First-principles data

Compound & System & Functional & Remark & Net s spin on the atom (in its PAW sphere) [electrons] & Net p spin on the atom (in its PAW sphere) [electrons] & Net d spin on the atom (in its PAW sphere) [electrons] \\
\hline
InGaZnO4 (amorphous, low density, 4.75 g/cm³) & In atom (neighbours O at 2.04, 2.08, 2.19 and 2.28 Å; nearest metal Ga at 2.83 Å; 1.82 Å from the defect) with the most spin in its sphere at an O vacancy (charge +1; the missing O was bonded to 2 In and 1 Ga; nearest metals In at 1.8 Å, Ga at 2.0 Å, Zn at 3.0 Å, In at 3.1 Å and Ga at 3.4 Å) & LAK on r²SCAN geometries & a learned potential made the glass; this form is never the stable one in HSE06 & 0.062 & 0.081 & 0.011 \\